According to CCSD(T)//ωB97X-D3(BJ), the gas-phase ligand exchange BCl2CH2CH3 + Zn(C2H5)2 → BCl(CH2CH3)2 + Zn(C2H5)Cl (remark: not checked against measurements) has an enthalpy change of the reaction at 298 K of -89.9 kJ/mol.
At the transition-state theory with Eckart tunneling on ωB97M-V//ωB97X-D3(BJ) level, the gas-phase protolysis MoO(OH)Cl3 + H2O → MoO(OH)2Cl2 + HCl (remark: this method missed its lab check on rates) shows a log₁₀ reaction probability per collision (100 °C, high-pressure limit) of -5.3, a log₁₀ reaction probability per collision (200 °C, high-pressure limit) of -5.2, a log₁₀ reaction probability per collision (300 °C, high-pressure limit) of -5.2 and a log₁₀ reaction probability per collision (400 °C, high-pressure limit) of -5.1.